Relaxed structures from a DFT study of these cases:
- tricarbonyl(trimethylenemethane)ruthenium adsorbed on a full inhibitor layer of aniline (bound by aniline → C6H6N* + ½ H2; 2.7 per nm²) on bare W(110)
- the reaction Ru(tmm)(CO)3 → Ru(tmm)(CO)2* + CO* (Ru(tmm)(CO)3 = tricarbonyl(trimethylenemethane)ruthenium) at a full inhibitor layer of aniline (bound by aniline → C6H6N* + ½ H2; 2.7 per nm²) on bare W(110)
- the reaction Ru(tmm)(CO)3 → C7H5O3Ru* + H* (by C-H scission; Ru(tmm)(CO)3 = tricarbonyl(trimethylenemethane)ruthenium) at a full inhibitor layer of aniline (bound by aniline → C6H6N* + ½ H2; 2.7 per nm²) on bare W(110)
- tricarbonyl(trimethylenemethane)ruthenium adsorbed on a full inhibitor layer of aniline (bound by aniline → C6H6N* + ½ H2; 2.7 per nm²), less one molecule per cell, on bare W(110)
- the reaction Ru(tmm)(CO)3 → C7H5O3Ru* + H* (by C-H scission; Ru(tmm)(CO)3 = tricarbonyl(trimethylenemethane)ruthenium) at a full inhibitor layer of aniline (bound by aniline → C6H6N* + ½ H2; 2.7 per nm²), less one molecule per cell, on bare W(110)

They can include metastable forms and reference structures, such as a clean host or a free molecule. Learned potentials proposed many of the starting structures, and made any amorphous part.

A slab (C24H24N4W84), relaxed in r2SCAN+rVV10 with the first 42 atoms held:
136
Lattice="12.9382 0 0 -5.9863 11.47 0 0 0 25" pbc="T T F"
W 3.862 0.273 6
W 11.586 0.819 6
W 6.373 1.365 6
W 1.159 1.912 6
W 8.883 2.458 6
W 3.669 3.004 6
W -1.545 3.55 6
W 6.179 4.096 6
W 0.965 4.643 6
W 8.69 5.189 6
W 3.476 5.735 6
W -1.738 6.281 6
W 5.986 6.827 6
W 0.772 7.374 6
W 8.497 7.92 6
W 3.283 8.466 6
W -1.931 9.012 6
W 5.793 9.558 6
W 0.579 10.104 6
W -4.635 10.651 6
W 3.09 11.197 6
W 0 0 8.235
W 7.724 0.546 8.235
W 2.51 1.092 8.235
W 10.235 1.639 8.235
W 5.021 2.185 8.235
W -0.193 2.731 8.235
W 7.531 3.277 8.235
W 2.317 3.823 8.235
W 10.042 4.37 8.235
W 4.828 4.916 8.235
W -0.386 5.462 8.235
W 7.338 6.008 8.235
W 2.124 6.554 8.235
W -3.09 7.101 8.235
W 4.635 7.647 8.235
W -0.579 8.193 8.235
W 7.145 8.739 8.235
W 1.931 9.285 8.235
W -3.283 9.832 8.235
W 4.441 10.378 8.235
W -0.772 10.924 8.235
W 3.872 0.272 10.443
W 0.759 7.404 10.435
W 3.287 8.452 10.444
W 0.591 10.108 10.429
W 3.116 11.172 10.421
W 11.593 0.841 10.466
W 6.352 1.364 10.464
W 1.153 1.915 10.527
W 8.891 2.466 10.485
W 3.637 3.011 10.483
W -1.555 3.552 10.454
W 6.2 4.075 10.461
W 0.963 4.647 10.495
W 8.692 5.183 10.481
W 3.46 5.744 10.486
W -1.754 6.287 10.476
W 5.994 6.819 10.463
W 8.492 7.92 10.489
W -1.93 9.023 10.477
W 5.808 9.554 10.518
W -4.631 10.654 10.503
W 7.854 0.536 12.588
W 10.264 1.719 12.612
W 4.845 4.863 12.638
W -0.392 5.521 12.555
W -0.605 8.231 12.638
W -3.281 9.796 12.631
W 4.407 10.42 12.583
W 2.639 1.051 12.704
W 5.036 2.155 12.656
W -0.18 2.779 12.682
W 7.513 3.277 12.719
W 9.991 4.373 12.704
W 7.286 5.998 12.657
W 2.063 6.564 12.668
W -3.054 7.124 12.689
W 4.614 7.628 12.714
W 7.093 8.734 12.704
W 1.926 9.243 12.67
W -0.683 10.929 12.696
W 12.799 0.015 12.836
W 2.278 3.898 12.852
N 6.275 2.125 14.373
N 1.038 3.071 14.441
N 2.648 5.564 14.426
N 9.913 5.743 14.427
C 6.622 0.724 14.551
C 4.023 5.984 14.59
C -5.08 10.347 14.622
C -3.719 11.001 14.584
C 8.041 0.464 14.749
C 1.046 1.667 14.669
C 0.118 9.774 14.703
C 2.483 10.531 14.669
C 2.325 0.991 14.821
C 4.971 4.91 14.822
C 6.386 5.269 14.846
C 5.785 7.695 14.826
C 1.546 9.443 14.838
C -0.369 11.155 14.828
H 9 5.662 14.863
C 6.811 6.64 14.875
C 4.378 7.362 14.881
C -0.191 1.032 15.03
H 7.89 9.311 14.97
H 3.51 10.352 15.016
H -0.552 9.007 15.105
H -2.939 10.447 15.116
C 6.703 11.099 15.089
H 6.046 2.612 15.239
H 0.726 3.631 15.227
H 8.641 1.186 15.296
H 11.904 1.639 15.342
H -1.152 4.129 15.315
H 7.062 4.545 15.295
H 2.095 5.575 15.283
H 6.036 8.621 15.328
H 4.617 4.047 15.379
H 3.677 8.011 15.39
H 3.028 1.4 15.543
C -2.084 6.024 15.463
H 7.702 6.873 15.454
H 1.801 8.601 15.472
H 5.858 10.599 15.543
H -1.216 11.387 15.467
C -1.12 5.086 15.826
H -2.912 7.953 15.893
C -2.154 7.227 16.173
C -0.205 5.368 16.839
H 0.523 4.619 17.141
C -1.242 7.506 17.181
C -0.249 6.585 17.507
H -1.297 8.452 17.708
H 0.464 6.805 18.292

A slab (C25H24N3O3RuW84), relaxed in r2SCAN+rVV10 with the first 42 atoms held:
140
Lattice="12.9382 0 0 -5.9863 11.47 0 0 0 27.5" pbc="T T F"
W 3.862 0.273 6
W 11.586 0.819 6
W 6.373 1.365 6
W 1.159 1.912 6
W 8.883 2.458 6
W 3.669 3.004 6
W -1.545 3.55 6
W 6.179 4.096 6
W 0.965 4.643 6
W 8.69 5.189 6
W 3.476 5.735 6
W -1.738 6.281 6
W 5.986 6.827 6
W 0.772 7.374 6
W 8.497 7.92 6
W 3.283 8.466 6
W -1.931 9.012 6
W 5.793 9.558 6
W 0.579 10.104 6
W -4.635 10.651 6
W 3.09 11.197 6
W 0 0 8.235
W 7.724 0.546 8.235
W 2.51 1.092 8.235
W 10.235 1.639 8.235
W 5.021 2.185 8.235
W -0.193 2.731 8.235
W 7.531 3.277 8.235
W 2.317 3.823 8.235
W 10.042 4.37 8.235
W 4.828 4.916 8.235
W -0.386 5.462 8.235
W 7.338 6.008 8.235
W 2.124 6.554 8.235
W -3.09 7.101 8.235
W 4.635 7.647 8.235
W -0.579 8.193 8.235
W 7.145 8.739 8.235
W 1.931 9.285 8.235
W -3.283 9.832 8.235
W 4.441 10.378 8.235
W -0.772 10.924 8.235
W 3.877 0.267 10.438
W 11.588 0.844 10.447
W 3.282 8.451 10.436
W 0.585 10.093 10.445
W 3.114 11.181 10.433
W 6.368 1.362 10.479
W 1.152 1.917 10.511
W 8.884 2.461 10.499
W 3.655 3.004 10.464
W -1.544 3.577 10.479
W 6.207 4.079 10.456
W 0.977 4.642 10.483
W 8.698 5.187 10.491
W 3.463 5.746 10.476
W -1.756 6.285 10.454
W 6 6.819 10.46
W 0.743 7.381 10.454
W 8.474 7.923 10.476
W -1.932 9.008 10.498
W 5.799 9.56 10.508
W -4.628 10.656 10.492
W 10.249 1.698 12.634
W 4.879 4.851 12.613
W 2.08 6.569 12.626
W 1.92 9.233 12.649
W -3.3 9.836 12.621
W 4.403 10.426 12.58
W 7.837 0.481 12.653
W 2.631 1.056 12.692
W 5.038 2.153 12.65
W -0.146 2.778 12.672
W 10.03 4.379 12.7
W -0.432 5.516 12.7
W 7.327 6.02 12.702
W -3.138 7.132 12.74
W 4.631 7.637 12.698
W -0.605 8.241 12.701
W 7.067 8.756 12.672
W -0.708 10.907 12.705
W 12.794 0.033 12.79
W 7.547 3.237 12.757
W 2.332 3.852 12.767
N 2.761 5.47 14.252
N 6.183 2.078 14.401
N 1.105 3.096 14.399
C 9.432 3.174 14.519
C 4.077 5.949 14.504
C -5.127 10.383 14.54
C 6.484 0.665 14.563
C 1.067 1.694 14.635
C -3.754 11.012 14.561
H 9.895 2.15 14.677
C 0.04 5.945 14.727
C -3.256 7.787 14.7
C 7.889 0.353 14.802
C 2.317 0.992 14.808
H 8.372 2.988 14.8
C 5.014 4.884 14.783
C -0.123 9.749 14.767
C 2.273 10.407 14.765
C 6.397 5.281 14.872
C 6.767 6.655 14.915
C 4.345 7.329 14.858
C 5.737 7.693 14.856
C 1.298 9.359 14.859
H 7.827 9.354 14.906
C -0.532 11.147 14.857
C -0.193 1.073 14.966
Ru -1.991 6.007 14.984
C 6.673 11.142 15.019
H 2.142 5.512 15.081
H 3.275 10.188 15.14
H -3.021 10.441 15.13
H 0.897 3.686 15.2
H -0.825 9.052 15.224
H 11.921 1.664 15.331
H 5.958 2.565 15.269
H 4.636 4.035 15.345
H 7.064 4.557 15.314
H 8.455 1.013 15.449
H -0.877 3.461 15.367
H 7.661 6.932 15.446
H 3.597 7.928 15.36
H 1.527 8.471 15.439
H 5.977 8.621 15.36
H -1.404 11.433 15.429
H 3.027 1.392 15.526
C 10.019 4.089 15.539
H 5.819 10.658 15.474
O 0.776 5.949 15.698
O -3.656 8.353 15.678
C -1.548 4.081 15.926
H 8.341 5.402 16.048
C 9.356 5.134 16.249
C -1.523 6.967 16.575
H -1.295 4.252 16.966
H 9.651 5.278 17.281
O -1.246 7.523 17.536

A slab (C25H24N3O3RuW84), relaxed in r2SCAN+rVV10 with the first 42 atoms held:
140
Lattice="12.9382 0 0 -5.9863 11.47 0 0 0 27.5" pbc="T T F"
W 3.862 0.273 6
W 11.586 0.819 6
W 6.373 1.365 6
W 1.159 1.912 6
W 8.883 2.458 6
W 3.669 3.004 6
W -1.545 3.55 6
W 6.179 4.096 6
W 0.965 4.643 6
W 8.69 5.189 6
W 3.476 5.735 6
W -1.738 6.281 6
W 5.986 6.827 6
W 0.772 7.374 6
W 8.497 7.92 6
W 3.283 8.466 6
W -1.931 9.012 6
W 5.793 9.558 6
W 0.579 10.104 6
W -4.635 10.651 6
W 3.09 11.197 6
W 0 0 8.235
W 7.724 0.546 8.235
W 2.51 1.092 8.235
W 10.235 1.639 8.235
W 5.021 2.185 8.235
W -0.193 2.731 8.235
W 7.531 3.277 8.235
W 2.317 3.823 8.235
W 10.042 4.37 8.235
W 4.828 4.916 8.235
W -0.386 5.462 8.235
W 7.338 6.008 8.235
W 2.124 6.554 8.235
W -3.09 7.101 8.235
W 4.635 7.647 8.235
W -0.579 8.193 8.235
W 7.145 8.739 8.235
W 1.931 9.285 8.235
W -3.283 9.832 8.235
W 4.441 10.378 8.235
W -0.772 10.924 8.235
W 3.874 0.276 10.44
W 11.591 0.836 10.446
W -1.519 3.572 10.442
W 3.28 8.448 10.445
W 0.583 10.099 10.44
W 3.104 11.164 10.417
W 6.358 1.365 10.468
W 1.158 1.92 10.516
W 8.89 2.463 10.484
W 3.654 3.014 10.472
W 6.214 4.097 10.477
W 0.979 4.639 10.486
W 8.696 5.192 10.491
W 3.461 5.743 10.491
W -1.769 6.287 10.462
W 5.984 6.823 10.459
W 0.741 7.383 10.46
W 8.466 7.912 10.501
W -1.937 9.022 10.497
W 5.801 9.552 10.507
W -4.628 10.657 10.498
W 10.286 1.64 12.539
W 7.845 0.517 12.62
W 10.058 4.364 12.636
W 4.885 4.862 12.646
W 2.079 6.566 12.638
W -3.294 9.844 12.635
W 4.402 10.4 12.575
W 2.612 1.074 12.694
W 5.023 2.171 12.652
W -0.16 2.759 12.669
W -0.464 5.525 12.685
W 4.623 7.63 12.699
W -0.604 8.269 12.671
W 7.087 8.745 12.698
W 1.923 9.249 12.66
W -0.699 10.938 12.713
W 12.786 0.017 12.797
W 7.5 3.185 12.769
W 2.307 3.877 12.822
W 7.375 5.996 12.827
W -3.101 7.207 12.753
C 8.885 5.142 14.113
N 2.668 5.464 14.333
N 6.213 2.12 14.388
N 1.013 3.165 14.43
O 8.743 3.777 14.376
C 0.029 6.305 14.475
C 6.539 0.719 14.567
C 3.981 5.97 14.558
C -5.185 10.436 14.6
C -3.823 11.086 14.566
C 0.978 1.775 14.671
C 2.376 10.514 14.727
C 7.959 0.451 14.774
C 2.233 1.068 14.805
C 4.959 4.956 14.847
C -0.009 9.788 14.764
C -0.285 1.148 14.944
C 4.224 7.361 14.888
C -3.085 7.801 14.934
C 5.584 7.787 14.931
C 1.422 9.447 14.85
C -0.457 11.175 14.865
C 6.32 5.407 14.958
Ru -2.372 5.969 15.037
C 6.652 6.798 14.972
H 7.781 9.413 14.981
C 6.595 11.205 15.022
H 0.571 3.751 15.131
H 3.391 10.313 15.085
H -3.067 10.532 15.12
H 11.812 1.759 15.25
H 2.075 5.517 15.16
H -0.678 9.057 15.221
H 8.546 1.171 15.336
H 6.057 2.634 15.253
H 3.433 7.967 15.302
H 4.615 4.073 15.377
H 7.014 4.732 15.432
H 1.663 8.577 15.448
H 5.78 8.745 15.394
H 2.953 1.47 15.513
O 0.6 6.636 15.481
H 7.561 7.081 15.481
H 5.74 10.73 15.485
H -1.331 11.436 15.451
O -3.391 8.572 15.793
H 10.709 3.385 16.218
C -1.672 4.299 16.384
H -0.598 4.206 16.511
H 8.662 4.592 16.627
C 9.236 5.497 16.773
C -2.318 5.371 17.072
H 8.705 6.363 17.152
C -1.631 6.591 17.188
H -0.556 6.607 17.249
H -2.171 7.464 17.529

A slab (C25H24N3O3RuW84), relaxed in r2SCAN+rVV10 with the first 42 atoms held:
140
Lattice="12.9382 0 0 -5.9863 11.47 0 0 0 27.5" pbc="T T F"
W 3.862 0.273 6
W 11.586 0.819 6
W 6.373 1.365 6
W 1.159 1.912 6
W 8.883 2.458 6
W 3.669 3.004 6
W -1.545 3.55 6
W 6.179 4.096 6
W 0.965 4.643 6
W 8.69 5.189 6
W 3.476 5.735 6
W -1.738 6.281 6
W 5.986 6.827 6
W 0.772 7.374 6
W 8.497 7.92 6
W 3.283 8.466 6
W -1.931 9.012 6
W 5.793 9.558 6
W 0.579 10.104 6
W -4.635 10.651 6
W 3.09 11.197 6
W 0 0 8.235
W 7.724 0.546 8.235
W 2.51 1.092 8.235
W 10.235 1.639 8.235
W 5.021 2.185 8.235
W -0.193 2.731 8.235
W 7.531 3.277 8.235
W 2.317 3.823 8.235
W 10.042 4.37 8.235
W 4.828 4.916 8.235
W -0.386 5.462 8.235
W 7.338 6.008 8.235
W 2.124 6.554 8.235
W -3.09 7.101 8.235
W 4.635 7.647 8.235
W -0.579 8.193 8.235
W 7.145 8.739 8.235
W 1.931 9.285 8.235
W -3.283 9.832 8.235
W 4.441 10.378 8.235
W -0.772 10.924 8.235
W 3.877 0.266 10.437
W 11.588 0.844 10.446
W 3.283 8.451 10.435
W 0.585 10.093 10.444
W 3.115 11.181 10.432
W 6.367 1.362 10.48
W 1.152 1.917 10.511
W 8.883 2.46 10.499
W 3.655 3.005 10.466
W -1.545 3.577 10.478
W 6.205 4.079 10.457
W 0.977 4.642 10.483
W 8.698 5.187 10.491
W 3.464 5.746 10.476
W -1.756 6.285 10.453
W 5.999 6.818 10.461
W 0.742 7.381 10.453
W 8.474 7.923 10.476
W -1.932 9.009 10.496
W 5.799 9.559 10.507
W -4.628 10.656 10.491
W 10.248 1.699 12.635
W 4.877 4.851 12.619
W 2.08 6.568 12.623
W 1.921 9.231 12.647
W -3.298 9.836 12.619
W 4.403 10.426 12.581
W 7.839 0.48 12.654
W 2.631 1.054 12.692
W 5.037 2.153 12.65
W -0.149 2.779 12.67
W 10.029 4.379 12.701
W -0.432 5.514 12.703
W 7.329 6.02 12.7
W -3.136 7.132 12.74
W 4.63 7.638 12.7
W -0.602 8.239 12.7
W 7.066 8.756 12.672
W -0.707 10.906 12.704
W 12.796 0.035 12.787
W 7.546 3.236 12.757
W 2.331 3.852 12.765
N 2.757 5.479 14.253
N 6.181 2.077 14.403
N 1.102 3.089 14.397
C 9.423 3.175 14.517
C 4.074 5.954 14.505
C -5.128 10.379 14.538
C 6.483 0.664 14.565
C 1.065 1.687 14.632
C -3.753 11.008 14.559
H 9.886 2.15 14.676
C 0.029 5.889 14.744
C -3.255 7.79 14.695
C 7.888 0.354 14.805
C 2.317 0.987 14.807
H 8.363 2.986 14.795
C 5.009 4.889 14.789
C -0.122 9.749 14.766
C 2.273 10.408 14.763
C 6.393 5.284 14.867
C 6.765 6.658 14.912
C 4.344 7.334 14.86
C 5.736 7.697 14.857
C 1.299 9.359 14.858
H 7.827 9.35 14.903
C -0.532 11.146 14.856
C -0.193 1.067 14.968
Ru -1.993 6.001 14.986
C 6.673 11.137 15.019
H 2.137 5.502 15.083
H 3.276 10.189 15.137
H -3.022 10.435 15.129
H 0.895 3.678 15.199
H -0.823 9.049 15.22
H 11.92 1.659 15.329
H 5.953 2.564 15.269
H 7.062 4.559 15.304
H -0.892 3.45 15.377
H 4.633 4.043 15.358
H 7.659 6.933 15.446
H 3.597 7.935 15.361
H 1.528 8.473 15.441
H 5.978 8.624 15.363
H -1.406 11.431 15.427
H 8.454 1.012 15.453
H 3.023 1.388 15.529
C 10.006 4.087 15.542
H 5.817 10.652 15.471
O 0.764 5.849 15.715
O -3.654 8.351 15.677
C -1.563 4.073 15.932
H 8.333 5.409 16.049
C 9.347 5.135 16.25
C -1.515 6.965 16.572
H -1.311 4.247 16.972
H 9.643 5.28 17.282
O -1.23 7.522 17.531

A slab (C25H24N3O3RuW84), relaxed in r2SCAN+rVV10 with the first 42 atoms held:
140
Lattice="12.9382 0 0 -5.9863 11.47 0 0 0 27.5" pbc="T T F"
W 3.862 0.273 6
W 11.586 0.819 6
W 6.373 1.365 6
W 1.159 1.912 6
W 8.883 2.458 6
W 3.669 3.004 6
W -1.545 3.55 6
W 6.179 4.096 6
W 0.965 4.643 6
W 8.69 5.189 6
W 3.476 5.735 6
W -1.738 6.281 6
W 5.986 6.827 6
W 0.772 7.374 6
W 8.497 7.92 6
W 3.283 8.466 6
W -1.931 9.012 6
W 5.793 9.558 6
W 0.579 10.104 6
W -4.635 10.651 6
W 3.09 11.197 6
W 0 0 8.235
W 7.724 0.546 8.235
W 2.51 1.092 8.235
W 10.235 1.639 8.235
W 5.021 2.185 8.235
W -0.193 2.731 8.235
W 7.531 3.277 8.235
W 2.317 3.823 8.235
W 10.042 4.37 8.235
W 4.828 4.916 8.235
W -0.386 5.462 8.235
W 7.338 6.008 8.235
W 2.124 6.554 8.235
W -3.09 7.101 8.235
W 4.635 7.647 8.235
W -0.579 8.193 8.235
W 7.145 8.739 8.235
W 1.931 9.285 8.235
W -3.283 9.832 8.235
W 4.441 10.378 8.235
W -0.772 10.924 8.235
W 3.876 0.267 10.441
W 6.197 4.079 10.448
W 3.283 8.454 10.436
W 0.585 10.089 10.438
W 3.118 11.185 10.446
W 11.591 0.834 10.45
W 6.365 1.373 10.482
W 1.153 1.919 10.51
W 8.878 2.468 10.504
W 3.654 3.005 10.468
W -1.546 3.567 10.474
W 0.979 4.643 10.483
W 8.688 5.187 10.483
W 3.461 5.747 10.479
W -1.751 6.289 10.453
W 5.996 6.818 10.457
W 0.743 7.379 10.456
W 8.48 7.925 10.47
W -1.929 9.008 10.495
W 5.801 9.554 10.499
W -4.627 10.655 10.485
W 7.772 0.49 12.622
W 4.881 4.84 12.6
W 2.087 6.568 12.632
W 1.924 9.253 12.64
W -3.307 9.831 12.62
W 4.403 10.414 12.608
W 2.631 1.062 12.695
W 10.255 1.693 12.684
W 5.037 2.155 12.671
W -0.145 2.771 12.666
W 10.058 4.385 12.661
W -0.424 5.516 12.703
W 7.336 6.024 12.681
W -3.124 7.139 12.735
W 4.63 7.651 12.698
W -0.584 8.247 12.711
W 7.075 8.75 12.659
W -0.726 10.907 12.699
W 12.859 0.034 12.762
W 2.316 3.853 12.778
W 7.568 3.247 12.851
H 10.351 0.303 13.906
C 9.288 3.204 14.28
N 2.735 5.482 14.273
N 6.186 2.066 14.423
N 1.085 3.039 14.402
H 9.608 2.134 14.538
C 4.061 5.934 14.51
C -5.065 10.332 14.522
C 6.462 0.651 14.583
C 1.081 1.634 14.624
C -3.7 10.976 14.574
C -3.227 7.736 14.725
C 7.844 0.293 14.8
C 2.343 0.958 14.818
C 4.993 4.86 14.765
C 6.388 5.239 14.791
C -0.02 5.77 14.775
C -0.232 9.75 14.787
C 2.182 10.338 14.829
C 6.769 6.621 14.864
C 4.351 7.307 14.866
C 5.741 7.662 14.857
C 1.175 9.332 14.889
H 7.891 9.298 14.876
C -0.584 11.165 14.853
C -0.162 0.991 14.975
Ru -2.042 5.917 14.985
C 6.731 11.069 15.01
H 2.118 5.479 15.106
H -1.069 3.318 15.23
H 0.849 3.61 15.211
H 7.061 4.504 15.213
H 3.165 10.083 15.218
H -2.973 10.411 15.155
H 11.935 1.567 15.325
H 6.004 2.553 15.3
H 4.625 4.013 15.337
H -0.958 9.086 15.253
H 4.536 0.02 15.411
H 8.453 0.982 15.371
C 9.836 4.001 15.398
H 7.658 6.887 15.409
H 3.607 7.918 15.36
H 1.383 8.407 15.416
H 5.999 8.579 15.372
H 5.868 10.564 15.423
H 3.038 1.376 15.54
O 0.707 5.657 15.744
O -3.625 8.309 15.699
C -1.735 3.911 15.825
H 8.259 5.415 16.02
C 9.251 5.052 16.175
C -1.556 6.808 16.608
H -1.501 3.995 16.882
H 9.562 5.095 17.212
O -1.258 7.346 17.574
